Calculated properties

formula, space group, method, result
strontium manganese gallium oxide (Sr3Mn2GaO9), P-3m1, DFT-r2SCAN, average manganese spin moment with its induced spin polarisation included 3.46 μ_B
K3Gd(PO4)2, P2_1/m, DFT-r2SCAN, average gadolinium spin moment with its induced spin polarisation included 7 μ_B
cobalt manganese chromium oxide (CoMnCr2O6), R3, DFT-r2SCAN, average cobalt spin moment with its induced spin polarisation included 2.88 μ_B; average manganese spin moment with its induced spin polarisation included 3.07 μ_B
lanthanum chromium tin oxide (LaCrSnO6), P-31c, r2SCAN+U, average chromium spin moment with its induced spin polarisation included 1 μ_B
TlFeW2O8, P-3m1, r2SCAN+U, average iron spin moment with its induced spin polarisation included 5 μ_B
CaAg2InF8, P2/m, DFT-r2SCAN, average silver spin moment with its induced spin polarisation included 0.50 μ_B
elemental manganese (Mn), Im-3m, DFT-r2SCAN, average manganese spin moment with its induced spin polarisation included 3.76 μ_B
calcium aluminum molybdenum oxide (Ca2AlMoO6), P2_1/c, r2SCAN+U, average molybdenum spin moment with its induced spin polarisation included 1 μ_B
neodymium osmium oxide (Nd3OsO7), Cmcm, DFT-r2SCAN, average osmium spin moment with its induced spin polarisation included 2.79 μ_B
PbMnIrO6, P-31c, DFT-r2SCAN, average manganese spin moment with its induced spin polarisation included 2.69 μ_B; average iridium spin moment with its induced spin polarisation included 2.49 μ_B
FeVAsO6, P42nm, r2SCAN+U, average iron spin moment with its induced spin polarisation included 5 μ_B; average vanadium spin moment with its induced spin polarisation included 1 μ_B
rubidium nickel fluoride (RbNi2F6), Fd-3m, DFT-r2SCAN, average nickel spin moment with its induced spin polarisation included 1.49 μ_B
LuRh3B, Pm-3m, DFT-r2SCAN, average rhodium spin moment with its induced spin polarisation included 0.15 μ_B
FeSiP3O11, R-3c, r2SCAN+U, average iron spin moment with its induced spin polarisation included 5 μ_B
lanthanum manganese carbide (LaMnC), P4/nmm, DFT-r2SCAN, average manganese spin moment with its induced spin polarisation included 1.72 μ_B
KCrF3, I4/mcm, r2SCAN+U, average chromium spin moment with its induced spin polarisation included 4 μ_B
TiNbCo2, P4/mmm, DFT-r2SCAN, average cobalt spin moment with its induced spin polarisation included 1.46 μ_B
magnesium nickel palladium fluoride (MgNiPdF6), P4_2nm, r2SCAN+U, average nickel spin moment with its induced spin polarisation included 2 μ_B; average palladium spin moment with its induced spin polarisation included 2 μ_B
Mn2Al4Si5O18, Cccm, r2SCAN+U, average manganese spin moment with its induced spin polarisation included 5 μ_B
BaCoRhAs2, I-4m2, DFT-r2SCAN, average cobalt spin moment with its induced spin polarisation included 1.46 μ_B
Rb2EuCl4, I4/mmm, r2SCAN+U, average europium spin moment with its induced spin polarisation included 6.97 μ_B
NaFeN, P21/c, DFT-r2SCAN, average iron spin moment with its induced spin polarisation included 3.1 μ_B
PbBiCu4FeS6, Pmc2_1, DFT-r2SCAN, average iron spin moment with its induced spin polarisation included 4.47 μ_B
C6H4Cl2N2Ni, Pnma, r2SCAN+rVV10, average nickel spin moment with its induced spin polarisation included 2 μ_B